Computed values

O1 Sr1 [P6₃/mmc] by HSE06 -> theoretical electronic band gap 4.5 eV [lab value: O1 Sr1 (Fm-3m): band gap 5.77 eV]
Tl2Mg12Zn12Te13Se13 [R3], (11-20) surface by r2SCAN (remark: may be polar) -> surface formation energy 0.5 J m-2
ordered GeTe₀.₅Se₀.₅ [R3m] by r2SCAN -> magnetic moment 0.0 μ_B/atom
Al1 As1 Cu2 Mg1 P8 Si3 [P4̄] by r2SCAN -> V/N 19 Å³ per atom
Fe3 Mn3 Si2 Zr4 [P6̄m2] by r2SCAN -> ΔEf -0.4 eV per atom
Al15 Ir1 O40 Ti8 [P1] by HSE06 -> ΔEf -3.0 eV per atom
Ge1 Mg1 Os1 Ru2 Si3 [P1̄] by r2SCAN -> magnetic moment 0.0 μ_B/atom
(106̄)-oriented As1 Br1 S1 surface [P2₁/c] by r2SCAN+rVV10 -> surface formation energy 0.2 J m-2
As1 B2 P1 [P3m1] by r2SCAN+rVV10 -> mass per unit volume 4.20 g/cm^3, E_hull (compound itself excluded from the hull) 41 meV/atom, cohesive energy Ec 5.06 eV per atom
Gd2MgNiO6 [P21/c] by r2SCAN -> max. atomic moment 6.86 μB, Js 0.00 T, min(E_non-FM) − EFM -2 meV per magnetic atom
(0001)-oriented Cu1 Ni1 Pd4 surface [P3̄m1] by r2SCAN -> surface formation energy 1.3 J m-2
(101̄0)-oriented Ir4 Ni3 Sn2 Te6 surface [P3̄m1] by PET-MAD, on structures that it relaxed and DFT didn't (remark: on the Te side of (10−10), next to Ir) -> MLIP energy of adjacent coadsorbed H₂ fragments (MLIP-relaxed structures) -0.38 eV
BiCu2SbS4 [P3m1] by HSE06 -> theoretical electronic band gap 0.9 eV
La2 O4 Sr1 [Fd3̄m] by HSE06 -> theoretical smallest valence-to-conduction band separation at the same k-point 5.14 eV, theoretical E_gap with SO coupling 5.11 eV
(010)-oriented Ge1 Sr4 Zn2 surface [Pnma] by PET-MAD, on structures that it relaxed and DFT didn't (remark: on (010), N next to Sr, H to Sr and Zn) -> ΔE‡(NH₃* dissociation, MLIP//MLIP) 0.75 eV, ETS for NH₃ dissociation (relaxed and evaluated with an ML potential) -0.08 eV, MLIP energy of adjacent coadsorbed NH₃ fragments (MLIP-relaxed structures) -1.87 eV
Ge1 La1 Li1 S3 [Pnma] by r2SCAN+rVV10 -> theoretical electronic band gap 1.1 eV
Zn₂SiO₄-II by r2SCAN+rVV10 -> ΔEf -2.3 eV per atom [lab value: Zn2SiO4 (willemite, R-3): formation enthalpy -1636.5 kJ/mol (298 K)]
K1 Na1 Te4 Tl2 [P4/mcc] by r2SCAN+rVV10 -> magnetic moment 0.0 μ_B/atom
Lu2 O7 Sc3 [C2/m] by PBEsol -> theoretical electronic band gap 0.0 eV
Ba1 Mg1 Te2 [Pnma] by r2SCAN -> shear modulus 16 GPa, modulus of elasticity in tension 40 GPa
Al1 B2 In1 O6 [R3̄] by HSE06 -> theoretical electronic band gap 6.0 eV
(001)-oriented Ge1 O47 Zr24 surface [P1] by r2SCAN -> surface formation energy 1.1 J m-2
Hf1 Mn4 Si4 Zr3 [Pm] by r2SCAN -> shear modulus 101 GPa, modulus of elasticity in tension 240 GPa
As2 Ge1 Mg1 [I4̄2d] by the study of doping limits (r2SCAN, against HSE06's band edges) -> EC − EF at the n-type doping limit 0.10 eV, VBM-referenced Fermi energy at the hole-doping limit 0.15 eV
Sr2Ca5Zn2As2Se6 [P-3m1], neutral Se vacancy by r2SCAN+rVV10 -> ΔM_tot per vacancy 0.00 μB
(001)-oriented Mg1 P1 Rh1 surface [Pnma] by r2SCAN -> surface formation energy 1.1 J m-2
Y12Ga3O5 [Ia-3d], (110) surface by r2SCAN (remark: on (110), next to Y) -> dissociation barrier of adsorbed H₂ (r2SCAN) 0.08 eV, r2SCAN final-state (FS) energy of H₂ split into neighbouring adsorbates -1.97 eV, ETS(H₂ dissociation, r²SCAN) -0.09 eV
Al2 Mn1 Ru1 [Fm3̄m] by r2SCAN -> ΔEf -0.5 eV per atom
Al3 Ga2 Li2 Ru4 [I4/mmm] by r2SCAN+rVV10 -> magnetic moment 0.0 μ_B/atom
Cs1 Li1 O4 P1 Rb1 [Pnma] by HSE06 -> theoretical electronic band gap 5.8 eV
(111)-oriented Au4 Ba1 In4 surface [P4₂/nmc] by r2SCAN -> surface formation energy 0.7 J m-2
Li1 Mo6 S8 Y1 [P1̄] by r2SCAN+rVV10 -> V/N 17 Å³ per atom